DFT results

Compound & Space group & System & Method & Energy relative to the P-62m order with 67% unlike pairs [meV/atom] \\
\hline
Ca3Ag3AsP2 & P-62m & P-62m order with 44% unlike pairs & PBEsol & 4.777 \\